- In0.625Ga0.375As0.5625P0.4375/In0.8125Al0.1875As0.25P0.75 heterostructure on a (001) InP substrate: HSE06+SOC conduction-band edge of In0.8125Al0.1875As0.25P0.75 above that of In0.625Ga0.375As0.5625P0.4375 0.291 eV, valence-band edge of In0.625Ga0.375As0.5625P0.4375 above that of In0.8125Al0.1875As0.25P0.75 0.258 eV, calculated energy gap of In0.625Ga0.375As0.5625P0.4375 0.915 eV, calculated energy gap of In0.8125Al0.1875As0.25P0.75 1.464 eV
- C2/m In2Si2O7(010) on P63mc CdSe(10-10): r²SCAN+rVV10 W_sep 1.16 J/m^2, shortest interfacial contact distance 2.17 Å, interface dipole (ID) -0.52 eV
- Cu(111)/rutile-structured SiO2(110) interface: r²SCAN+rVV10 with HSE06 band edges φBn 3.11 eV; vs measured: Cu on SiO2 (amorphous): Schottky barrier for electrons = 3.8 eV (film, photoresponse)
- Os(0001)/anatase-structured TiO2(001) interface: r²SCAN+rVV10 with HSE06 band edges φBn 0.58 eV
- film of PtCoO2(11-20) [R-3m] on Ba2PbO4(001) [I4/mmm]: r²SCAN+rVV10 shortest interfacial contact distance 1.80 Å, interface dipole (ID) 2.19 eV
- HfNCl/GaGeTe vdW heterojunction: r²SCAN+rVV10 with HSE06 band edges conduction-band edge of HfNCl above that of GaGeTe -0.427 eV
- C49-TiSi2(010)/Si0.5Ge0.5(001) interface with Sn substituted for Ge or Si, sheet concentration of 0.81×10¹⁴ atoms/cm²: r2SCAN (remark: an idealized interface; this method failed its lab check) segregation energy from bulk Si0.5Ge0.5 -0.26 eV, ΔE_seg from C49-TiSi2 -1.39 eV, n-SBH shift relative to the undoped interface 0.03 eV
- Cd on InGaP2(110): r²SCAN with HSE06 band edges (remark: this method failed a lab check: a barrier's change between two contacts on one III–V crystal; this method failed a lab check: a barrier's change between two nitrides or other such compounds on Si or Ge) φBn 1.01 eV, φBp 0.72 eV
- crystalline HfTiC2 on top of a-HfO2, interfacial oxygen 4.5 nm⁻²: r2SCAN (remark: a learned potential made the glass; this method failed its lab check) eWF 3.578 eV
- film of ZnSb2O6(100) [P4_2/mnm] on Ba2ZnN2(001) [I4/mmm]: r²SCAN+rVV10 W_sep 1.32 J/m^2, shortest interfacial contact distance 2.54 Å, interface dipole (ID) 4.76 eV
- Cu(001)/ZnWO4(010) interface: r²SCAN+rVV10 equilibrium interface separation deq 1.95 Å
- film of CaF2(110) [Fm-3m] on SiC(110) [F-43m]: r²SCAN+rVV10 W_sep 1.17 J/m^2, shortest interfacial contact distance 1.70 Å, interface dipole (ID) -3.17 eV